Computed values

## the third intermediate in the aqueous cleavage of the Si-N bond of Si(NHSiH3)2(OH)-NHSiH3 (a cluster model of silicon nitride) by NH2OH (by its O), 3 further explicit waters, etchant at 1 mol/L, associative path; at this point: adduct
B3LYP-D4/C-PCM results
d(Si–N) for the bond to the leaving group: 2.013 angstrom